Q: What does ωB97M-V/C-PCM//B3LYP-D4 give for the aqueous cleavage of the Si-O bond of Si(CH2Cl)(OH)2-OSiH3 (a cluster model of a low-k film or a silane's monolayer) by OH⁻ (associative pathway, 3 additional explicit waters, etchant concentration 1 mol/L) (remark: this method missed its lab check)?
A: The Gibbs energy of the reactant complex relative to the separated reactants (25 °C) is -16.7 kJ/mol, the Gibbs energy of the first transition state relative to the separated reactants (Si-O forms and H transfer, 25 °C) is 34.3 kJ/mol, the Gibbs energy of the intermediate relative to the separated reactants (adduct, 25 °C) is -0.6 kJ/mol, the Gibbs energy of the second transition state relative to the separated reactants (Si-O breaks, 25 °C) is 24.9 kJ/mol and the Gibbs energy of the product complex relative to the separated reactants (25 °C) is -22.8 kJ/mol.

Task: estimate the ωB97M-V/SMD//B3LYP-D4 result for the bond-breaking attack of HF with H3O⁺ on the Si–Si bond of the Si model cluster SiH(SiH3)2-SiH3 in water (explicit solvation by 3 extra waters, 1 molar etchant in preassociated form, associative channel) (remark: this method missed its lab check).
Answer: Gibbs energy of the reactant complex relative to the separated reactants (25 °C) 32.0 kJ/mol, Gibbs energy of the first transition state relative to the separated reactants (Si-F forms and 4 H transfers, 25 °C) 138.9 kJ/mol, Gibbs energy of the intermediate relative to the separated reactants (adduct, 25 °C) 135.7 kJ/mol, Gibbs energy of the second transition state relative to the separated reactants (Si-Si breaks and H transfer, 25 °C) 145.8 kJ/mol and Gibbs energy of the product complex relative to the separated reactants (25 °C) -33.7 kJ/mol

Task: estimate the ωB97M-V/C-PCM//B3LYP-D4 result for the aqueous cleavage of the Si-O bond of Si(CH3)3-OSiH3 (a cluster model of a low-k organosilicate) by water (helped by F⁻) (direct mechanism with no adduct intermediate, 3 additional explicit waters, etchant concentration 1 mol/L) (remark: this method missed its lab check).
Answer: Gibbs energy of the reactant complex relative to the separated reactants (25 °C) 39.3 kJ/mol, Gibbs energy of the transition state relative to the separated reactants (Si-O forms, Si-O breaks and H transfer, 25 °C) 112.7 kJ/mol and Gibbs energy of the product complex relative to the separated reactants (25 °C) 35.7 kJ/mol

Q: What does LC-ωPBE-D3(BJ)/SMD//B3LYP-D4 give for HF2⁻ attack on Ge(SiH3)F2–H (molecular model of SiGe) in water with rupture of the Ge–H bond (associative pathway, 3 additional explicit waters, etchant concentration 1 mol/L) (remark: this method missed its lab check)?
A: The Gibbs energy of the reactant complex relative to the separated reactants (25 °C) is 17.2 kJ/mol, the Gibbs energy of the first intermediate relative to the separated reactants (adduct, 25 °C) is 15.2 kJ/mol, the Gibbs energy of the second intermediate relative to the separated reactants (adduct, 25 °C) is 64.2 kJ/mol, the Gibbs energy of the third transition state relative to the separated reactants (Ge-H breaks and H transfer, 25 °C) is 115.3 kJ/mol and the Gibbs energy of the product complex relative to the separated reactants (25 °C) is -17.1 kJ/mol.

Task: estimate the ωB97M-V/SMD//B3LYP-D4 result for the aqueous cleavage of the Y-O bond of YCl2(H2O)-OY(OH)2(H2O) (a cluster model of Y2O3) by HF with H3O⁺ (3 further explicit waters, etchant at 1 mol/L, its parts already together, a path on which the metal first binds the new group) (remark: this method missed its lab check; includes the metal's uptake of water; the metal may hold too few waters; forms with a further bridge, which can be much lower, were left out).
Answer: Gibbs energy of the reactant complex relative to the separated reactants (25 °C) -200.3 kJ/mol, Gibbs energy of the first transition state relative to the separated reactants (Y-F forms, 25 °C) -183.7 kJ/mol, Gibbs energy of the intermediate relative to the separated reactants (with the bond whole and a new group other than water on the metal, 25 °C) -232.2 kJ/mol, Gibbs energy of the second transition state relative to the separated reactants (Y-O breaks, 25 °C) -171.2 kJ/mol and Gibbs energy of the product complex relative to the separated reactants (25 °C) -181.0 kJ/mol

Task: estimate the r2SCAN-D4/SMD//B3LYP-D4 result for the aqueous oxidation of the Ge-Si bond of GeH2-Si on an edge of a ten-atom cage cut from silicon and capped with H, as on a (100) face, with Si elsewhere (a cluster model of SiGe) by HO2⁻ (3 additional explicit water molecules, 1 M etchant, stepwise oxidation) (remark: this method missed its lab check).
Answer: Gibbs energy of the reactant complex relative to the separated reactants (25 °C) 26.3 kJ/mol, Gibbs energy of the first transition state relative to the separated reactants (Si-O forms, 25 °C) 35.4 kJ/mol, Gibbs energy of the intermediate relative to the separated reactants (with the bond whole, 25 °C) 11.3 kJ/mol, Gibbs energy of the second transition state relative to the separated reactants (Ge-O forms, Ge-Si breaks and O-O breaks, 25 °C) 22.1 kJ/mol and Gibbs energy of the product complex relative to the separated reactants (25 °C) -383.2 kJ/mol

Q: What does PBE0-D3(BJ)/SMD//B3LYP-D4 give for aqueous H2O2 oxidation of the Si-Ge bond in a Si(OSiH3)3-GeH3 cluster representing SiGe with a native oxide layer (3 additional explicit water molecules, 1 M etchant, stepwise oxidation) (remark: this method missed its lab check)?
A: The Gibbs energy of the reactant complex relative to the separated reactants (25 °C) is 31.3 kJ/mol, the Gibbs energy of the intermediate relative to the separated reactants (adduct, 25 °C) is 100.1 kJ/mol, the Gibbs energy of the second transition state relative to the separated reactants (Ge-O forms, Si-Ge breaks, O-O breaks and 2 H transfers, 25 °C) is 104.9 kJ/mol and the Gibbs energy of the product complex relative to the separated reactants (25 °C) is -425.8 kJ/mol.

Q: What does PBE0-D3(BJ)/SMD//B3LYP-D4 give for the aqueous cleavage of the Si-Si bond of Si(SiH3)2F-SiH3 (a cluster model of silicon) by HF (3 further explicit waters, etchant at 1 mol/L, associative path) (remark: this method missed its lab check)?
A: The Gibbs energy of the reactant complex relative to the separated reactants (25 °C) is 30.7 kJ/mol, the Gibbs energy of the intermediate relative to the separated reactants (adduct, 25 °C) is 41.9 kJ/mol and the Gibbs energy of the product complex relative to the separated reactants (25 °C) is -43.6 kJ/mol.

Task: estimate the DLPNO-CCSD(T)/CBS//B3LYP-D4 plus ωB97M-V/SMD solvation result for the aqueous Si-Si cleavage reaction between HF and the Si(OH)3-SiH3 cluster model of silicon (associative pathway, 3 additional explicit waters, etchant concentration 1 mol/L) (remark: this method missed its lab check).
Answer: Gibbs energy of the reactant complex relative to the separated reactants (25 °C) 20.8 kJ/mol, Gibbs energy of the first transition state relative to the separated reactants (Si-F forms and 2 H transfers, 25 °C) 64.7 kJ/mol, Gibbs energy of the intermediate relative to the separated reactants (adduct, 25 °C) 45.5 kJ/mol, Gibbs energy of the second transition state relative to the separated reactants (Si-Si breaks and 3 H transfers, 25 °C) 82.6 kJ/mol and Gibbs energy of the product complex relative to the separated reactants (25 °C) -122.6 kJ/mol

Task: estimate the r2SCAN-D4/SMD//B3LYP-D4 result for the rupture of the Si–N linkage upon OH⁻ attack on Si(NH2)3–NHSiF3 (a molecular model of silicon nitride) in aqueous media (associative pathway, 3 additional explicit waters, etchant concentration 1 mol/L) (remark: this method missed its lab check).
Answer: Gibbs energy of the reactant complex relative to the separated reactants (25 °C) 13.5 kJ/mol, Gibbs energy of the first transition state relative to the separated reactants (Si-O forms and H transfer, 25 °C) 61.8 kJ/mol, Gibbs energy of the intermediate relative to the separated reactants (adduct, 25 °C) 26.1 kJ/mol, Gibbs energy of the second transition state relative to the separated reactants (Si-N breaks, 25 °C) 47.9 kJ/mol and Gibbs energy of the product complex relative to the separated reactants (25 °C) -23.9 kJ/mol

Task: estimate the LC-ωPBE-D3(BJ)/SMD//B3LYP-D4 result for Si–C bond cleavage by aqueous HF2⁻ in the low-k organosilicate cluster model SiF3-CH3 (1 further explicit water, etchant at 1 mol/L, associative path) (remark: this method missed its lab check; with so few waters the separated reactants lie too high, so the etchant seems too reactive).
Answer: Gibbs energy of the reactant complex relative to the separated reactants (25 °C) 33.3 kJ/mol, Gibbs energy of the first transition state relative to the separated reactants (Si-F forms and H transfer, 25 °C) 37.0 kJ/mol, Gibbs energy of the intermediate relative to the separated reactants (adduct, 25 °C) 9.2 kJ/mol, Gibbs energy of the second transition state relative to the separated reactants (Si-F forms, Si-C breaks and 2 H transfers, 25 °C) 132.1 kJ/mol and Gibbs energy of the product complex relative to the separated reactants (25 °C) -105.3 kJ/mol

Q: What does PBE0-D3(BJ)/SMD//B3LYP-D4 give for the aqueous cleavage of the Si-Si bond of SiH(GeH3)2-SiH3 (a cluster model of SiGe) by OH⁻ (3 further explicit waters, etchant at 1 mol/L, associative path) (remark: this method missed its lab check)?
A: The Gibbs energy of the reactant complex relative to the separated reactants (25 °C) is 31.2 kJ/mol, the Gibbs energy of the first transition state relative to the separated reactants (Si-O forms, 25 °C) is 57.1 kJ/mol, the Gibbs energy of the first intermediate relative to the separated reactants (adduct, 25 °C) is 32.9 kJ/mol, the Gibbs energy of the second transition state relative to the separated reactants (Si-Si breaks, 25 °C) is 68.6 kJ/mol, the Gibbs energy of the second intermediate relative to the separated reactants (with the bond broken and a new group on the center, 25 °C) is 52.8 kJ/mol and the Gibbs energy of the product complex relative to the separated reactants (25 °C) is -34.7 kJ/mol.

Q: What does LC-ωPBE-D3(BJ)/SMD//B3LYP-D4 give for the hydrolysis of the Si-Si bond in SiH2(OH)-SiH2F (a cluster model of silicon) in aqueous solution (microsolvated by 3 additional waters, in pure water, associative channel) (remark: this method missed its lab check)?
A: The Gibbs energy of the reactant complex relative to the separated reactants (25 °C) is 15.0 kJ/mol, the Gibbs energy of the first transition state relative to the separated reactants (Si-O forms and 2 H transfers, 25 °C) is 75.3 kJ/mol, the Gibbs energy of the intermediate relative to the separated reactants (adduct, 25 °C) is 71.3 kJ/mol, the Gibbs energy of the second transition state relative to the separated reactants (Si-Si breaks and 2 H transfers, 25 °C) is 116.5 kJ/mol and the Gibbs energy of the product complex relative to the separated reactants (25 °C) is -93.1 kJ/mol.

Task: estimate the LC-ωPBE-D3(BJ)/SMD//B3LYP-D4 result for the aqueous cleavage of the Si-F bond of SiF3-F by H3PO4 (3 further explicit waters, etchant at 1 mol/L, associative path) (remark: this method missed its lab check).
Answer: Gibbs energy of the reactant complex relative to the separated reactants (25 °C) 33.7 kJ/mol, Gibbs energy of the first transition state relative to the separated reactants (Si-O forms and H transfer, 25 °C) 39.6 kJ/mol, Gibbs energy of the first intermediate relative to the separated reactants (adduct, 25 °C) -12.6 kJ/mol, Gibbs energy of the second transition state relative to the separated reactants (Si-O forms, 25 °C) 5.0 kJ/mol, Gibbs energy of the second intermediate relative to the separated reactants (adduct, 25 °C) -21.6 kJ/mol and Gibbs energy of the third transition state relative to the separated reactants (Si-F breaks and H transfer, 25 °C) 33.4 kJ/mol

Q: What does ωB97M-V/SMD//B3LYP-D4 give for the aqueous cleavage of the Si-N bond of SiH3-NHSiH3 (a cluster model of hydrogen-rich nitride or polysilazane) by acid hydrolysis with H3O⁺ (3 further explicit waters, etchant at 1 mol/L, associative path) (remark: this method missed its lab check)?
A: The Gibbs energy of the reactant complex relative to the separated reactants (25 °C) is 32.7 kJ/mol, the Gibbs energy of the intermediate relative to the separated reactants (adduct, 25 °C) is 12.5 kJ/mol and the Gibbs energy of the product complex relative to the separated reactants (25 °C) is -24.2 kJ/mol.

Task: estimate the ωB97M-V/SMD//B3LYP-D4 result for Si–O bond cleavage in Si(OSiH3)F2-OSiH3 (a cluster model of SiO2) by HF in aqueous solution (1 further explicit water, etchant at 1 mol/L, associative path) (remark: this method missed its lab check).
Answer: Gibbs energy of the reactant complex relative to the separated reactants (25 °C) 22.3 kJ/mol, Gibbs energy of the first intermediate relative to the separated reactants (adduct, 25 °C) 46.9 kJ/mol, Gibbs energy of the second transition state relative to the separated reactants (H transfer, 25 °C) 49.6 kJ/mol, Gibbs energy of the second intermediate relative to the separated reactants (adduct, 25 °C) 31.6 kJ/mol, Gibbs energy of the third transition state relative to the separated reactants (Si-O breaks, 25 °C) 35.9 kJ/mol and Gibbs energy of the product complex relative to the separated reactants (25 °C) 28.0 kJ/mol